[HSE] Cs2LiGdCl6 (Fm-3m): calculated Eg (direct) = 6.13 eV
[r²SCAN] Na3Zr2Sn2N5 (P3m1): mean atomic volume = 15.2 Å³/atom